Calculations on a Ga dangling bond (backed by three N) near the interface of Si3N4 on the polar faces of Al0.25Ga0.75N (0.6 Å into the Al0.25Ga0.75N from interface 1, the metal face, (0001), of Al0.25Ga0.75N against Si3N4, total charge 0, reaction: Ga• + H2 → Ga-H + H) with LC-ωPBE (remark: one path at one site in one model; the released atom ends up bonded, not free; an end point may not be fully relaxed; the path dips below its start; not checked against measurements) yield a reaction energy of 0.19 eV.
Calculations on a threefold-coordinated Si atom with one dangling bond and three C neighbours, near the interface between SiO2 and 4H-SiC(11-20) (0.8 Å into the 4H-SiC from interface 2, total charge 0, reaction: Si-H → bare Si + H in a nearby bond) with r2SCAN (remark: one path at one site in one model; the bonds that change differ from those named; an end point may not be fully relaxed; the path dips below its end; the same calculation in HSE06 missed its lab check) yield a reaction energy of 2.90 eV.
With RPBE, we obtain for an O₂Si≡Si• centre near the SiO2/Si(110) interface (1.4 Å into the amorphous SiO2 from interface 1, total charge 0, reaction: Si• + H2O → Si-OH + H) (remark: one path at one site in one model; the released atom ends up bonded, not free; an end point may not be fully relaxed; the path dips below its start; not checked against measurements) a reaction energy of -0.47 eV.
Calculations on V_O near the Si4O5N2/Si(001) interface (0.3 Å into the amorphous Si4O5N2 from interface 1, total charge +1, reaction: Si-H-Si → Si-Si + H on a nearby anion) with r2SCAN (remark: one path at one site in one model; an end point may not be fully relaxed; the path dips below its start; the products have a lower arrangement; not checked against measurements) yield a reaction energy of 1.28 eV.
With r2SCAN, we obtain for a Si_3≡Si• defect near the interface of the HfO2/SiO2/Si(001) stack (0.6 Å into the Si from interface 4, the lower (001) face of Si against SiO2, total charge 0, reaction: Si-H + H2O → Si-OH + H2) (remark: one path at one site in one model; an end point may not be fully relaxed; the path dips below its start; the products have a lower arrangement; not checked against measurements) a reaction energy of -0.16 eV.
Calculations on a near-interface As dangling-bond trap with Al, Ga and In back bonds (one of each) for Al2O3 on As-terminated In0.5Ga0.5As(001) (1.1 Å into the In0.5Ga0.5As from interface 1, the upper As-terminated (001) face of In0.5Ga0.5As against Al2O3, total charge 0, reaction: among the atoms of As• + HF, a step that breaks F-H and forms As-H) with HSE06 (remark: one path at one site in one model; not checked against measurements) yield a reaction energy of -0.68 eV.
Calculations on a regular Si-N bond near the interface of Si3N4 on the polar faces of GaN (1.1 Å into the amorphous Si3N4 from interface 2, the N face, (000-1), of GaN against Si3N4, total charge 0, reaction: Si-N + H2O → Si-OH + H-N) with RPBE (remark: one path at one site in one model; the bonds that change differ from those named; an end point may not be fully relaxed; may include a change elsewhere in the stack; the path dips below its end; not checked against measurements) yield a reaction energy of 0.37 eV.
Calculations on a normal In-O bond near the amorphous SiO2/amorphous InGaZnO4 interface (model 2) (0.4 Å into the amorphous SiO2 from interface 1, total charge 0, reaction: among the atoms of In-O + HCl, a step that breaks In-O, In-O and In-O and forms In-O, In-O, In-Cl and Zn-O) with HISS (remark: one path at one site in one model; an end point may not be fully relaxed; may include a change elsewhere in the stack; the path dips below its end; not checked against measurements) yield a reaction energy of 0.14 eV.
Calculations on an N dangling bond (backed by three Ga) near the interface of SiO2 on the polar faces of GaN (1.0 Å into the GaN from interface 2, the N face, (000-1), of GaN against SiO2, total charge 0, reaction: among the atoms of N-H + H′2, a step that breaks H-H and forms N-H and Si-H) with RPBE (remark: one path at one site in one model; not checked against measurements) yield a reaction energy of 0.23 eV.
With r2SCAN+rVV10, we obtain for V_O near the a-HfO2/a-InGaZnO4 interface (6.7 Å into the amorphous InGaZnO4 from interface 2, total charge 0, reaction: the O vacancy + H2 → 2 H on its cations) (remark: one path at one site in one model; may include a change elsewhere in the stack; the reactants have a lower arrangement; the products have a lower arrangement; not checked against measurements) a reaction energy of -0.36 eV.
Calculations on an O vacancy near the interface of amorphous Al2O3 on amorphous InGaZnO4 (0.2 Å into the amorphous InGaZnO4 from interface 1, total charge 0, reaction: the O vacancy + H2 → 2 H on its cations) with r2SCAN+rVV10 (remark: one path at one site in one model; not checked against measurements) yield a reaction energy of 0.48 eV.
Calculations on regular Zn-O bond near the a-HfO2/a-InGaZn4O7 interface (0.2 Å into the amorphous HfO2 from interface 1, total charge 0, reaction: among the atoms of Zn-O + H2O, a step that breaks O-Hf and O-H and forms Ga-O, Zn-O, Zn-O, O-Hf and O-H) with r2SCAN+rVV10 (remark: one path at one site in one model; the products have a lower arrangement; not checked against measurements) yield a reaction energy of 0.52 eV.